First-principles data

amorphous HfO₂ with 6.7 OH groups/nm², Cl atom (bonded to Nb; Cl-Nb 2.31 Å) of intact adsorbed NbCl5, surface concentration Γ = 0.84 nm⁻² by PBEsol ΔSCF on r2SCAN+rVV10 geometries (remark: its lab check passed, but had no case like this; one small patch, and a learned potential made the glass; a bond of the surface opens) → EB(Cl 2p3/2) (adsorbate-free surface E_vac = 0, calibrated to one experimental line) 203.56 eV